GLLB-SC gives SnSi2O6 in C2 (on the lattice of GeSi2O6) a calculated smallest direct gap of 6.348 eV.